First-principles data

(401) RuAl surface (space group Pm-3m, No. 221), unreconstructed, vicinal to Al-ended (100), second lowest-energy edge termination in PBEsol at midway chemical potentials, whose least coordinated atom is Al with 8 neighbours, with 0.5 fewer Al atoms per period than the crystal and its terraces would have; r²SCAN+rVV10 on rescaled PBEsol geometries (remark: not checked against measurements); surface energy γ (chemical potentials midway between the pure elements' limits): 2.0 J/m²
SiOCH, modeled as methylated amorphous SiO₂ with 2.8 Si-CH₃ and 1.4 OH per nm², reaction O-H* + CoCp2 → O-Co(C5H5)* + CpH (CoCp2 = bis(cyclopentadienyl)cobalt) at a full inhibitor layer of bis(dimethylamino)dimethylsilane (bound by SiMe2(NMe2)2 + H* → SiC4H12N* + C2H7N; 0.7 per nm²), A = 1.45 nm² per cell; r²SCAN+rVV10 (remark: not checked against measurements; from a constrained structure, not a true saddle; one patch of a glass that a learned potential made; the slab may have a lower form); energy of the transition state with respect to the separated reactants: 1.16 eV; transition-state energy relative to the adsorbed state: 1.76 eV; increase in TS energy caused by the inhibitor, relative to the uninhibited surface, each at its best site: 0.65 eV
InP, silicon on the phosphorus site (Si_P), total magnetic moment 1 μB for q = 0 and 0 μB for q = -1; DD-r²SCAN + one-dimensional multiphonon theory with HSE06 coupling (remark: from an extrapolated curve; near or past the s-wave limit, so it only shows fast capture; such values missed their lab check badly, and real capture can be far faster); direct MPE hole capture cross section at 300 K (initial charge -1): 1.5e-13 cm²
HfCl₄* on rutile TiO₂(110) fluorinated with 5.2 on-top and 5.2 bridging F per nm², 0.87 intact molecules per nm²; RPA@PBEsol//r²SCAN+rVV10 (remark: not checked against measurements; depends on the slab's thickness; the surface is metastable, as it has a lower form); ΔE_ads (negative means binding): -0.54 eV
isolated neutral Na–Sr atom pair, lowest state identified, spin-unrestricted SCF; scalar-relativistic PBE0 (remark: unlike r2SCAN's); net number of unpaired spins at a separation of 0.8 Å: 1
Al-substituted polar orthorhombic Hf₀.₅Zr₀.₅O₂ with Al on 12.5% of cation sites and 3.12% of the O sites vacant to compensate it, (001)-oriented film at 0% biaxial strain, single Hf₁₄Zr₁₄Al₄O₆₂ special quasirandom structure; r²SCAN+rVV10 (remark: a more distorted form of the stress-free polar phase is lower); density: 7.701 g cm⁻³; effective polar phonon frequency: 226 1/cm
superlattice of alternating rutile TiO₂ and SnO₂ layers in the (100) orientation, layer thicknesses of 3 and 1 cation planes, stress-free P2 structure; GGA-PBEsol (remark: not checked against measurements); softest optical mode frequency at Γ (48 atoms per cell, LO-TO splitting not included): 68 1/cm; highest optic-mode wavenumber at the Brillouin-zone centre (cell of 48 atoms, LO–TO splitting omitted): 791 1/cm
pristine Ir(111), Ru atom (in O3Ru; bonded to 3 O, and to Ir of the surface) of reacted RuO4 (split into O3Ru (on Ir) and O (on Ir)), adsorption density 0.98 nm⁻²; RPBE ΔSCF on r²SCAN+rVV10 geometries (remark: not checked against measurements; other products may be lower; less sure for a transition metal in a compound); Ru 3d5/2 BE shift from Ru with 4 bonded O neighbors in RuO₄ vapor (WF of the adsorbate-free surface added): -7.80 eV
gas-phase dissociation Nb(NMe2)2⁻ → Nb(NMe2)⁻ + NMe2; ωB97M-V//ωB97X-D3(BJ) (remark: not checked against measurements); energy of dissociation at 0 K: 3.30 eV
ionizing collision of an electron with a free La(SiH₃)Cl₂ molecule producing La(SiH₃)Cl + Cl⁺ + 2e; ωB97M-V//ωB97X-D3(BJ) (remark: not checked against measurements); thermochemical threshold at 0 K: 18.37 eV
gas-phase reaction AlH2Cp → AlH2 + Cp; ωB97M-V//PBE0-D3(BJ) (remark: not checked against measurements); ΔH_rxn at 298 K: 348.6 kJ/mol
amorphous ternary oxide containing indium and zinc in a mole ratio of 1 to 1, O atom (bonded to 2 In and 2 Zn at 1.92 to 2.13 Å), melt-quench model no. 2, without defects; LAK on r²SCAN geometries (remark: such values missed their lab check; a learned potential made the glass); C_Q(¹⁷O): 1.31 MHz
bond scission of adsorbed CCHCH₂CC that gives CCHCHCC* and H* on ruthenium (0001); harmonic transition-state theory on r²SCAN+rVV10//rev-vdW-DF2 (remark: the same calculation in rev-vdW-DF2 missed its lab check on barriers); log10(k_1/s⁻¹), forward step, T = 200 °C: 5.8; log10(k_1/s⁻¹), forward step, T = 300 °C: 7.0; log10(k_1/s⁻¹), forward step, T = 400 °C: 7.9; log10 of the reverse reaction rate per site in s⁻¹ at unit coverages and 300 °C: 3.5
layer of Si adatoms on the (111) surface of NiSi with mixed Ni-Si termination, in-plane cell area 1.16 nm²; rev-vdW-DF2; work function at an adsorbate density of 0.9 nm⁻²: 4.92 eV; average Bader charge per adsorbate at a coverage of 0.9 nm⁻²: 0.04 e; work function at an adsorbate density of 2.6 nm⁻²: 4.85 eV; average Bader charge per adsorbate at a coverage of 2.6 nm⁻²: 0.06 e; work function at an adsorbate density of 13.0 nm⁻²: 4.43 eV; average Bader charge per adsorbate at a coverage of 13.0 nm⁻²: 0.07 e
gas-phase electron-impact dissociative ionization W(CF₃)F₅ + e⁻ → CF₃⁺ + WF₅ + 2e⁻; PBE0-D3(BJ)//ωB97X-D3(BJ) (remark: not checked against measurements); thermochemical threshold at 0 K: 10.76 eV
hydroxylated tetragonal SrTiO3(001), SrO-ended, with 3.3 OH that bridge two Sr and 3.3 lattice OH per nm², etch step *Sr + *OH + HF(g) + NH3(g) → *Sr-F + H2O(g) + NH3(g) (HF turning OH into H2O, with NH3 as the proton's relay, with its F going to Sr), 1.21 nm² cell; r²SCAN+rVV10 (remark: the surface is metastable, as it has a lower form); new Sr–F bond length in the product: 2.46 Å
aqueous equilibrium [Sc(H2O)7]³⁺ ⇌ [Sc(OH)(H2O)5]²⁺ + H2O + H⁺; DLPNO-CCSD(T)/CBS//B3LYP-D4 plus ωB97M-V/SMD solvation with no outer waters and a literature proton hydration energy (remark: the same calculation in ωB97M-V/SMD missed its lab check; the method's mean absolute error on like measurements is 4.4 log units); pKa value at 25 °C: -1.2
the gas-phase reaction Si(nPr)Cl3 + H2O → SiCl3(OH) + C3H8; ωB97M-V//PBE0-D3(BJ); heat of reaction at 298 K (ΔH, negative if exothermic): -86.0 kJ/mol; reaction Gibbs free energy at 298 K and 1 bar: -92 kJ/mol; reaction Gibbs free energy at 500 K and 1 bar: -97 kJ/mol; reaction Gibbs free energy at 700 K and 1 bar: -103 kJ/mol
the gas-phase dissociative electron attachment e⁻ + ZrCp(NMe2)2 → ZrCp(NMe2) + NMe2⁻; B2GP-PLYP-D3(BJ)//ωB97X-D3(BJ) (remark: not checked against measurements); thermochemical threshold at 0 K: 3.48 eV
(100)-oriented 180° domain boundary in polar orthorhombic HfO₂, space group Pca2_1, with the tetragonal pattern reversed and the polar layers in register, at +2% biaxial strain across the polar axis; r²SCAN+rVV10 (remark: not checked against measurements); calculated E_g (of a single domain, on the supercell's k-mesh): 5.0 eV; calculated E_g (with the walls, on the supercell's k-mesh): 4.8 eV; upward shift of the valence band top from its single-domain position: 0.02 eV; CBM relative to the single-domain CBM: -0.12 eV
interstitial O in amorphous InGaZnO4 of low density (4.75 g/cm³), at a site where it rests at charge 0 as a peroxide ion, with O bonded to Ga at 1.90 Å, Ga at 1.95 Å, and O bonded to Zn at 2.07 Å, In at 2.33 Å; r²SCAN (remark: a learned potential made the glass; not checked against measurements, and a related check on crystals missed; a single hole may be bound too weakly; one site in one model); correlation energy U: -0.10 eV
ferroelectric orthorhombic ZrO₂, chromium on the zirconium site (Cr_Zr); r²SCAN with HSE06 band edges (remark: such peaks were too low in GaN; this method missed its lab check on levels); emission peak energy for radiative electron capture in charge state 0: 2.24 eV
gaseous HfF2(NH3)⁻, doublet, in loosely held pieces, anion of: amminedifluorohafnium; ωB97X-D3(BJ); Hirshfeld charge of the hafnium atom: -0.19 e; lowest F Hirshfeld atomic charge: -0.37 e; most positive stockholder (Hirshfeld) charge of any F atom: -0.35 e; Hirshfeld atomic spin population of hafnium: 0.99; integrated spin density on each F atom (Hirshfeld partitioning): 0.00
polar dissociation of an isolated RuClBr₂ molecule to RuClBr⁺ and Br⁻ by electron impact; ωB97M-V//ωB97X-D3(BJ) (remark: not checked against measurements); thermochemical threshold at 0 K: 8.11 eV